Calculated properties

According to LC-ωPBE-D3(BJ)/SMD//B3LYP-D4, the aqueous ScF2(H2O)-OSc(OH)2(H2O) + HF + H3O⁺ reaction (Sc–O cleavage, Sc2O3 cluster model) (3 further explicit waters, etchant at 1 mol/L, its parts already together, a path on which the metal first binds the new group) (remark: this method missed its lab check; includes the metal's uptake of water; the metal may hold too few waters; forms with a further bridge, which can be much lower, were left out) has a complexation free energy at 25 °C (reactant complex minus separated reactants) of -156.0 kJ/mol.
At the r2SCAN on r2SCAN+rVV10 geometries level, the adsorbed product of the step Zr(NMe2)4 → Zr(NMe2)3* + NMe2* on HfO2(-111) (monoclinic, clean surface) (coverage 0.76 per nm²) (remark: the product may have lower forms) shows a vacuum level (VL) shift due to the adsorbate, referenced to the adsorbate-free surface of -0.83 eV.
At the BEEF-vdW on rev-vdW-DF2 geometries level, an ordered monolayer of the thiol C11H25NS (R-SH → RS* + ½ H2, R = 11-aminoundecyl) on unmodified tantalum (110) (remark: this kind of calculation missed its lab check) shows a surface density that minimises the energy per adsorbed molecule (3.72, 4.35 and 5.21 compared) of 4.35 molecules/nm².
At the r2SCAN-D4 on a saddle from the learned potential OrbMol-v2 level, the gas-phase protolysis SiHCl3 + CH3C(O)OH → SiHCl2OC(CH3)(O) + HCl (remark: not checked against measurements; DFT didn't confirm this saddle) shows an electronic energy of the singlet transition state relative to the separated reactants of 31.6 kJ/mol.
At the optB88-vdW//rev-vdW-DF2 level, the surface reaction SiH2I(ads) → SiH2(ads) + I(ads) on ScSi(010) with mixed Sc/Si termination (c < a < b) (remark: the same calculation in rev-vdW-DF2 missed its lab check; a bond is so stretched that an adsorbate may be little more than its pieces) shows a transition-state energy relative to the adsorbed reactant of 0.12 eV.
At the HSE06 ΔSCF on r2SCAN geometries level, an In atom (with a share of the trapped electrons; neighbours O at 2.14, 2.23, 2.23 and 2.32 Å; nearest metal In at 2.97 Å; 1.98 Å from the defect) at an O vacancy holding one H (charge -1; as H on metal; the missing O was bonded to 3 In and 1 Zn; nearest metals In at 1.6 Å, In at 2.0 Å, Zn at 2.1 Å, In at 2.7 Å and In at 3.4 Å) in a-InGaZnO (In:Ga:Zn = 5:1:3) (remark: not checked against measurements; a learned potential made the glass; it may ionize in a larger cell; metals trap two of the electrons, and in HSE06 such forms are almost never as stable as charge +1; without the cell's charged background, about 0.2 eV higher per unit of positive charge) shows an In 3d core-level shift (CLS) from the mean In binding energy in the pristine film of -0.10 eV.
At the r2SCAN-D4//rev-vdW-DF2 level, solid Fe(C8H7F3NOS)2 (C8H7F3NOS has SMILES Cc1nc(C=C([O-])C(F)(F)F)sc1C) (molecular crystal, space group C2/c, 4 formula units per primitive cell) (remark: the same calculation in rev-vdW-DF2 missed its lab check on differences between like compounds) shows a static-lattice sublimation energy of 155.5 kJ/mol, a molar sublimation enthalpy Δ_subH_m(298 K) of 150.5 kJ/mol and a ΔE_disp (D4 part of the static sublimation energy) of 94.5 kJ/mol.
According to r2SCAN on HSE06 geometries, carbon incorporated on the oxygen sublattice complexed with niobium incorporated on the zirconium sublattice in monoclinic O2Zr (space group P2_1/c) (charge -2, spin 1/2, on the O site with 4 Zr at a mean 2.21 Å, about C1 symmetry, nucleus: Zr with 7 O at 2.06 to 2.27 Å, 3.46 Å from the atom with the most spin) (remark: hardly checked against measurements for such a metal; the isotropic part lacks core polarization; in a test radical the isotropic part was over 25% off the all-electron value) has an anisotropic component (A∥ − A_iso)/2 of the ⁹¹Zr hyperfine tensor of 0.23 MHz.
At the r2SCAN meta-GGA level, the Cu-P pair (Cu on Mo's site and P on Mo's site) in Mo (space group Im-3m) (108-site supercell) (remark: this method missed its lab check on indium's pairs in Cu and Ag) shows an Eb of the most stable configuration found (Eb > 0 for attraction) of 0.140 eV.
According to PBEsol + non-self-consistent spin-orbit coupling on rescaled r2SCAN geometries, a free-standing 2.35 nm thick (112) film of Al3Hf (space group I4/mmm) (D022 structure, 10 atomic layers, 300 K, current along [1-10]) (remark: not checked against measurements) has a conductance per unit width in the ballistic limit of 8.58 G₀/nm, a ballistic Landauer conductance per cross-sectional area G/A of 0.283 ×10¹⁵ S/m², a bulk-normalized ballistic conductance per area of 0.621 and a (σ/τ)/(σ/τ)_bulk at equal constant τ of 0.360.
At the LC-ωPBE-D3(BJ)/SMD//B3LYP-D4 level, F⁻-induced Si-O bond rupture with NH4⁺ present in the SiF3-OSiH3 cluster model of SiO2 in aqueous media (3 further explicit waters, etchant at 1 mol/L, its parts already together, associative path) (remark: this method missed its lab check) shows an effective activation Gibbs energy at 25 °C (maximum rise above the lowest preceding minimum, reactants included) of 31.5 kJ/mol and a log₁₀(k_TST/s⁻¹) per bond (25 °C, [preassociated etchant] = 1 M) of 7.3.
According to RPBE, an In DB (neighbors: 2 P, 1 O) near the Al2O3/InP(001) interface (In-terminated InP) (0.4 Å into the InP from interface 2, the lower cation-terminated (001) face of InP against Al2O3, total charge 0, reaction: In• + HCl → In-Cl + H) (remark: one path at one site in one model; the released atom ends up bonded, not free; may include a change elsewhere in the stack; not checked against measurements) has a forward activation energy of 0.27 eV, a reverse activation energy of 1.47 eV and a reaction energy, ΔE of -1.19 eV.
At the optB88-vdW on rev-vdW-DF2 geometries level, an ordered monolayer of the alcohol C18H38O (R-OH → RO* + ½ H2, R = octadecyl) on unmodified gold (111) (5.49 molecules per nm², 2 per cell) (remark: this kind of calculation missed its lab check; such changes were mostly too negative; noisy by about 0.05 eV; without the herringbone reconstruction) shows a coating-induced work function change of -0.70 eV.
According to r2SCAN+rVV10, the reaction O-Mn(C5H5)* + H2O + H2O → O-Mn(OH)* + CpH + H2O (co-reactant's ligand exchange; following O-H* + MnCp2 → O-Mn(C5H5)* + CpH; the grafted Mn is bonded to one O and one OH of the surface) on α-cristobalite SiO2(101) surface with a single-silanol density of 4.9 nm⁻² (1.63 nm² cell) (remark: the reference surface isn't in its lowest form; the reference surface relaxed to a lower form) has a Bader partial charge of the reacting manganese atom at the transition state of 1.47 e.
At the HSE06 hybrid DFT level, technetium incorporated on the gallium sublattice in GaN (charge +2, spin 1, about C3v symmetry, nucleus: Ga with 4 N at 1.94 to 1.95 Å, 5.24 Å from the atom with the most spin) shows a ⁶⁹Ga quadrupole coupling constant of -1.91 MHz, a nuclear quadrupole coupling asymmetry η of 0.00 and a net spin within the atom's Voronoi cell of 0.000 electrons.
According to ωB97X-D3(BJ), the product complex of the gas-phase ligand exchange RuH(O)F3 + BH3 → RuH2(O)F2 + BH2F (singlet) has a Ru–F separation for the bond that undergoes scission in the reaction of 2.23 Å, a MBO(Ru–F) for the bond broken during the reaction of 0.29, a B–H separation for the bond that undergoes scission in the reaction of 2.82 Å, a MBO(B–H) for the bond broken during the reaction of 0.00, a Ru-H bond distance (bond that forms during the reaction) of 1.56 Å and a Mayer bond order of the Ru–H bond formed in the reaction of 0.90.
At the ωB97X-D3(BJ) level, the SiBr4 + SiH2Cl2 → SiHCl2SiBr3 + HBr silylation transition state in the gas phase (singlet path) shows a magnitude of the imaginary vibrational frequency of 958 cm⁻¹, a bromine–silicon interatomic distance for the additional bond joining the reactants of 3.55 Å, a Br-Si Mayer bond order (extra bond between the reactants) of 0.12, a silicon–hydrogen interatomic distance for the additional bond joining the reactants of 1.67 Å, a Si-H Mayer bond order (extra bond between the reactants) of 0.32 and a Hirshfeld fragment charge (first reactant) of -0.13 e.
According to r2SCAN meta-GGA, an O vacancy with 2 H atoms added near the interface between Al2O3 and GaN(0001) (1.1 Å into the amorphous Al2O3 from interface 1, the Ga face, (0001), of GaN against Al2O3) (remark: one site in one model; this method missed its lab check) has a gallium-hydrogen bond length, charge state +2 of 1.637 Å, a harmonic Ga-H bond-stretching frequency, q = +2 of 1592 cm⁻¹, an anharmonic ν(Ga-H), q = +2 of 1541 cm⁻¹, a harmonic Ga-D stretch wavenumber at charge state +2 of 1134 cm⁻¹ and an anharmonic stretch wavenumber of the Ga-D bond, charge +2 of 1108 cm⁻¹.
At the HSE06 hybrid DFT level, interstitial Si near the interface of HfO2/SiO2 on Si(001) (0.4 Å into the amorphous SiO2 from interface 2, the first interface of SiO2 with HfO2, bonded to 3 O + 1 Si at charge +2, bonded to 3 O + 1 Si at charge 0) (remark: one site in one model; one charge is only metastable; includes a wider rearrangement of the stack; not converged with the cell's size; this method missed its lab check) shows an Et − Ev (+2/0), Si of 1.49 eV, a thermodynamic transition level (+2/0), energy below the conduction band minimum of Si of -0.36 eV, a defect level (+2/0) above EV of a-SiO2 of 5.02 eV, a (+2/0) charge transition level below the CBM of amorphous SiO2 of 2.45 eV, a defect level (+2/0) above EV of a-HfO2 of 4.69 eV and a (+2/0) charge transition level below the CBM of amorphous HfO2 of 0.87 eV.
According to DFT (PBEsol), Ti at the coincidence interface of W(001) with TiN(001) (one solute atom per 0.80 nm², matched at 8:9 surface cells, rotated by 45°, TiN strained by -0.2% and -0.2%) (remark: the same calculation in r2SCAN missed its lab check; an idealized interface, with no sites tried inside the TiN) has a Δ(2γ_int) per solute atom in the Rice-Wang model, solute on the W fracture surface (negative = embrittling) of -0.57 eV.
According to r2SCAN with half a core hole, an O atom (neighbours Ga at 1.88 Å (which has 4 O), Ga at 1.88 Å (4 O), Ga at 2.03 Å (5 O); 3.34 Å from the defect) at an O vacancy (charge 0; the missing O was bonded to 2 Ga and 2 Zn; nearest metals Zn at 2.1 Å, Ga at 2.2 Å, Ga at 2.2 Å, Zn at 2.3 Å and Ga at 3.5 Å) in amorphous Ga-Zn oxide (Ga:Zn = 2:1) (remark: such values missed their lab check; a learned potential made the glass) has a defect-induced shift of the same atom's O K-edge onset of -0.50 eV and a shift in the center of gravity of the O K-edge absorption relative to the same atom without the defect of 0.39 eV.
According to r2SCAN with HSE06 band edges, arsenic incorporated on the lanthanum sublattice in rhombohedral AlLaO3 (with the pure elements as reservoirs) (remark: not checked against measurements) has a formation energy with the Fermi level at midgap of 8.30 eV and a favoured charge state with the Fermi energy at the middle of the band gap of 0.00 e.
According to DFT (PBEsol), diffusion of the pair of substitutional Fe and a vacancy on Ti sites along the Σ3 (112)[1-10] symmetric tilt grain boundary in rock-salt TiN (remark: not checked against measurements) has an activation energy for migration along [1-10] of 2.75 eV, an activation energy for migration along [11-1] of 4.38 eV, a migration barrier along the easiest direction, referenced to bulk of -0.41 eV and a migration barrier in the easiest direction minus the bulk's, plus the segregation energy of -2.30 eV.
At the r2SCAN+rVV10 level, (100)-(2×1) Si0.5Ge0.5 with a single H on each dimer atom, having adsorbed 4.9 HCl per nm² (1.23 nm² cell) (remark: a rebuilt layer, which a real surface needn't reach; one random arrangement of the alloy; this method missed its lab check on level shifts) shows a valence band edge of the top half of the slab, referenced to the vacuum level of -5.59 eV and a local LUMO energy in the slab's upper half (vacuum level as zero) of -4.00 eV.